First-principles data

- Dy1 In3 O6 (Pcca, orthorhombic), (0 1 1)-oriented surface: r²SCAN surface energy 1.31 J/m2
- Os1 Ru1 Ta2 (Fm3̄m, cubic), (3 3 1)-oriented surface: r²SCAN+rVV10 surface energy 2.72 J/m2
- Ca2SnTe3 (I4/mmm), (112) surface: r²SCAN surface energy 0.38 J/m2
- Li2TeS3 (P21/c), (001) surface: r²SCAN surface energy 0.23 J/m2
- C3 Ta2 Zr2 (C2/m, monoclinic), (2 0 1)-oriented surface: r²SCAN surface energy 2.48 J/m2
- Al1 Ge1 Ni1 (F4̄3m, cubic), (3 3 1)-oriented surface, non-spin-polarized: r²SCAN surface energy 1.54 J/m2
- Hf26 N35 (C2/m, monoclinic), (0 0 1)-oriented surface: r²SCAN surface energy 1.21 J/m2
- strontium metatantalate (P4/m, tetragonal), (1 0 1)-oriented surface: r²SCAN (remark: may be polar) surface energy 1.42 J/m2
- Li1 Ni5 O6 (C2/m, monoclinic), (1 3 1)-oriented surface: r²SCAN surface energy 0.98 J/m2
- SnSe2 (Pnma), (001) surface: r²SCAN surface energy 0.09 J/m2
- actinium oxide (P3̄m1, trigonal), (011̄2)-oriented surface: r²SCAN surface energy 0.82 J/m2
- rhombohedral erbium oxyfluoride, (0001)-oriented surface: r²SCAN surface energy 0.55 J/m2
- AgCuZnGeSe4 (I-4), (110) surface: r²SCAN surface energy 0.52 J/m2
- Ge3 Hf2 Zr1 (Pnma, orthorhombic), (2 3 0)-oriented surface: r²SCAN surface energy 1.18 J/m2
- Ge1 Mn1 Pd1 (P6̄2m, hexagonal), (112̄1)-oriented surface: r²SCAN surface energy 1.00 J/m2
- B3 La1 N1 (I4/mmm, tetragonal), (1 1 0)-oriented surface: r²SCAN surface energy 1.45 J/m2
- Mo1 N2 Zn1 (R3m, rhombohedral), (011̄8)-oriented surface: r²SCAN (remark: may be polar) surface energy 2.08 J/m2
- Hf1 Ni1 (Pnma, orthorhombic), (3 1 0)-oriented surface, non-spin-polarized: r²SCAN surface energy 2.08 J/m2
- C1 F12 O2 Te2 (C2/m, monoclinic), (1 3 0)-oriented surface: r²SCAN+rVV10 surface energy 0.11 J/m2
- VW4Ge2Si (I4/mcm), (111) surface: PBEsol surface energy 2.46 J/m2
- Ba1 N6 Zr4 (C2/c, monoclinic), (1 0 0)-oriented surface: r²SCAN surface energy 0.74 J/m2
- In1 Ir1 P6 (Pn3̄, cubic), (1 0 0)-oriented surface: r²SCAN surface energy 0.91 J/m2
- Cs2 In2 Se6 Si1 (I4/mcm, tetragonal), (1 1 0)-oriented surface: r²SCAN+rVV10 surface energy 0.26 J/m2
- ordered BaHf₀.₅Ti₀.₅O₃ (Fm3̄m, cubic), (1 1 0)-oriented surface: r²SCAN surface energy 1.32 J/m2
- Si1 Zn1 Zr1 (Pnma, orthorhombic), (0 0 1)-oriented surface: r²SCAN surface energy 1.70 J/m2
- Pt1 Sb1 Sm1 (F4̄3m, cubic), (1 0 0)-oriented surface: r²SCAN (remark: may be polar) surface energy 1.19 J/m2
- tantalum triselenide (P2₁/m, monoclinic), (2 0 1̄)-oriented surface: r²SCAN+D4 surface energy 0.23 J/m2
- Be2TiO4 (R-3), (10-10) surface: r²SCAN surface energy 1.41 J/m2
- Ag1 Rb2 Se4 V1 (Fddd, orthorhombic), (0 2 1)-oriented surface: r²SCAN+rVV10 surface energy 0.06 J/m2
- Zr2AlSi (Amm2), (001) surface: r²SCAN surface energy 1.89 J/m2
- Cu2BeSnTe4 (I-4), (101) surface: r²SCAN+rVV10 surface energy 0.55 J/m2
- Cu2Hg2CdBe3Al2Te10 (C2), (130) surface: r²SCAN+rVV10 surface energy 0.52 J/m2